First-principles data

PBE+D3(BJ) gives zinc-blende CdS (F-43m) a shear modulus (Hill average) of 15.84 GPa, a Young's modulus (Hill average) of 43.53 GPa, an energy relative to the wurtzite structure of 0.58 meV/atom, a Poisson's ratio (Hill average) of 0.374 and a longitudinal speed of sound in a polycrystal of 4.096 km/s. Experiment gives CdS (P63mc) a Young's modulus of 45 GPa and a Poisson's ratio of 0.38. Experiment gives CdS (hexagonal, P63mc) a shear modulus of 15 GPa (293 K, polycrystal average from single-crystal data). Experiment gives CdS (hexagonal, point group 6mm, P63mc) a longitudinal speed of sound of 4500 m/s, or 4.5 km/s (single crystal, extensional mode).